Calculated properties

SrRh3Ge2 [P6/mmm] by r²SCAN (remark: metallic, and in good metals electrons carry most of the heat) -> bulk over shear modulus 1.84, longitudinal sound speed 5.42 km/s, transverse sound speed 3.04 km/s, mean sound speed 3.39 km/s, Debye temperature 388 K, minimum lattice thermal conductivity 0.95 W/(m K)